Computed values

| formula | space group | theory | small-sphere absorption in water over the 400–700 nm range [μm²/μm³] | small-sphere absorption in water over the 700–1350 nm range [μm²/μm³] |
|---|---|---|---|---|
| HoPdAl | Pnma | DFT (r2SCAN) | 20 | 4.5 |
| SnTi3C | Cmcm, orthorhombic | DFT (r2SCAN) | 14 | 5.7 |
| MgAu3 | P63/mmc | DFT (r2SCAN) | 26 | 1.4 |
| Mg2RhAl | P4mm | DFT (r2SCAN) | 16 | 4.7 |
| MnCaB4 | Cmmm, orthorhombic | DFT (r2SCAN) | 12 | 3.3 |
| Al4Ni2ScLa | Amm2, orthorhombic | DFT (r2SCAN) | 15 | 4.8 |
| AlZr2ScC | P4/mmm, tetragonal | DFT (r2SCAN) | 9.1 | 3.6 |
| Zn9Au2Mg3 | Immm, orthorhombic | DFT (r2SCAN) | 11 | 2.5 |
| NbZr2B6 | P6/mmm, hexagonal | DFT (r2SCAN) | 15 | 6.4 |
| Sc3Zr2TiN6 | C2/m | DFT (r2SCAN) | 34 | 8.0 |
| YScMo2 | P4mm | DFT (r2SCAN) | 13 | 4.5 |
| Al5Pt3Er | Pnma, orthorhombic | DFT (r2SCAN) | 21 | 4.6 |
| In4PtPdSr2 | Amm2, orthorhombic | DFT (r2SCAN) | 19 | 6.1 |
| Mn6Mg4CsO15 | Im-3m, cubic | r2SCAN+U | 5.7 | 19 |
| SnIn2Pd3La3 | Amm2, orthorhombic | DFT (r2SCAN) | 17 | 5.0 |
| Rh4BaNaP4 | Cmmm, orthorhombic | DFT (r2SCAN) | 17 | 9.4 |
| Cu3TeS2 | C2/m, monoclinic | DFT (r2SCAN) | 27 | 13 |
| Pt3MgY2Si4 | P-4m2, tetragonal | DFT (r2SCAN) | 17 | 9.1 |
| Bi5MgLa3 | P6_3/mcm, hexagonal | r2SCAN+rVV10 | 13 | 6.3 |
| Al2Ta3Si4 | C2, monoclinic | DFT (r2SCAN) | 9.6 | 5.0 |
| AlZnNiTi | F-43m, cubic | DFT (r2SCAN) | 12 | 5.6 |
| AlPt3Sr2Ge4 | P-4m2, tetragonal | DFT (r2SCAN) | 22 | 6.7 |
| La4CaN4 | I4/m, tetragonal | DFT (r2SCAN) | 9.2 | 12 |
| ZnTi6Te2 | P-62m, hexagonal | DFT (r2SCAN) | 15 | 4.8 |